DFT results

Calculations on ordered In₀.₂₅Ga₀.₂₅Al₀.₅Sb (010) (Cm) (11.0 Å film) with r²SCAN yield an electron affinity of 4.1 eV.
With LAK, we obtain for B₂NP (112̄0) (R3m) (8.7 Å film) an electron affinity of 4.3 eV.